Simulation summary

## Bi2SbAsSeTe5 (space group Pm), sheet, 2 layers
DFT (LDA) results
remark: doubtful
ionisation energy: 5.09 eV

## Y4PS3 (space group Pm-3m, #221)
DFT (LDA) results
remark: doubtful
ΔE_mix vs. Fm-3m YS and Fm-3m YP: -40.93 meV per atom

## Cd3S2Se (space group Imm2, #44), neutral cadmium-site vacancy (next to 2 S and 2 Se), 30-atom cell, from the pure elements
MACE-MPA-0 (machine-learned potential) results
defect formation enthalpy ΔH_f: 2.43 eV

## BaPbLaPO6 (space group F-43m)
revPBE results
remark: doubtful
electron band mass: 0.50 m_e

## In3Al2GaN6 (space group Cm, #8)
DFT-PBEsol results
electron band mass: 0.10 m_e

## ZrMoN2 (space group P-6m2, #187), neutral molybdenum-site vacancy, 32-atom cell
DFT (r2SCAN) results
D(E) averaged from about 0.4 eV below to about 0.4 eV above E_F: 0.407 states/eV per atom

## MnBi2S2Te2 (space group R3m, #160)
DFT (LDA) results
net spin moment: 0.71 Bohr magnetons per atom

## ordered In0.75Ga0.25Se (space group P3m1, #156), sulfur on the selenium site (site 3 of 4), 1 in 16
HSE06@PBE results
calculated largest gap near E_F: 1.058 eV
calculated gap between the highest occupied and lowest unoccupied levels: 1.058 eV